Crystal, Symmetry, System, Functional, Remark, Result
MnSrSbF, "P4/nmm, no. 129", -, Boltzmann equation in r2SCAN, -, wave-like tunneling fraction of the lattice thermal conductivity at 300 K calculated with r2SCAN 2.31 %; r2SCAN average phonon linewidth-to-frequency ratio at 300 K 1.8 %
TiCu2Te3, "C2/m, no. 12", "wavelength: 633, thickness: 10", GGA-PBEsol, -, spectral reflectance at 633 nm 45 %; negative of the ratio of the real to the imaginary part of the permittivity at 633 nm 0.00; CIELAB lightness 73; CIELAB red–green component -2; b* value 2; C* 3
HgZr2O5, Cmcm, -, HSE06 hybrid DFT, without LO-TO splitting, maximum zone-center phonon frequency (no LO-TO splitting) 713 cm-1
HgGeTe, "P3m1, no. 156", -, r2SCAN+rVV10, -, cell volume per atom 27.0 Å³ per atom
VTiLiO4, "P4_3, no. 78", -, r2SCAN+U, -, E_form -2.85 eV per atom
Y2BC2, I4/mmm, -, "phonons alone in r2SCAN, at 300 K", -, "r2SCAN electron mean free path at 300 K, including any spin-orbit correction 5.2 nm; phonon-limited electrical resistivity at 300 K (r2SCAN, including any spin-orbit correction) 29.44 uOhm cm"
LaNi4Rh, Cmmm, -, r2SCAN meta-GGA, -, mean interband contribution to Im ε between 800 and 2500 nm 43.1; mean absorption cross section per unit volume of a small sphere in water at wavelengths from 700 to 1350 nm 4.0 μm² per μm³; mean absorption cross section per unit volume of a small sphere in water at wavelengths from 400 to 700 nm 14.2 μm² per μm³
W7Ta(312) surface, "P4/mmm, no. 123", -, r2SCAN+rVV10, -, γ_surf 4.09 J m⁻²